Computed values

| Compound | Symmetry | Case | Theory | Result |
|---|---|---|---|---|
| NaH<sub>3</sub>N<sub>2</sub>C<sub>2</sub>O<sub>3</sub> | P2<sub>1</sub>/m, No. 11 | arsenic incorporated on the oxygen sublattice (AsO) (site 1 of 3), 1 of 12 replaced | HSE | lattice parameter a 5.210 Å; cell parameter along the b axis 6.841 Å; unit-cell edge length c 7.379 Å; mean shortest interatomic distance from the doping site 1.882 Å; atomic volume change ΔΩ/Ω<sub>0</sub> 8.661 % |
| purple plague (AuAl<sub>2</sub>) | - | gallium incorporated on the gold sublattice (GaAu), 5% Ga substitution | r²SCAN | lattice parameter a 6.008 Å; average distance from the dopant site to its 8 nearest neighbors 2.629 Å; atomic volume change ΔΩ/Ω<sub>0</sub> -0.146 % |
| In2S3 | I41/amd | Ga substituting for In (site 1 of 3), 1 in 16 | r²SCAN | lattice parameter a 7.656 Å; unit-cell edge length c 32.53 Å; average distance from the dopant site to its 6 nearest neighbors 2.510 Å; atomic volume change ΔΩ/Ω<sub>0</sub> -0.909 % |
| RuN2 | Pnnm | B substituting for N, 1 in 16 | r²SCAN | lattice parameter a 4.062 Å; cell parameter along the b axis 4.876 Å; unit-cell edge length c 2.753 Å; mean shortest interatomic distance from the doping site 1.379 Å; atomic volume change ΔΩ/Ω<sub>0</sub> 1.010 % |